DFT results

Formula & Symmetry & Method & Remark & Energy of formation [eV/atom] \\
\hline
tetragonal TaRh & P4/mmm & RPA@PBEsol & doubtful: it includes the strain energy of another functional's geometry & -0.49 \\
Cd4SSe2Te & P-4m2 & DFT (PBEsol) & - & -0.51 \\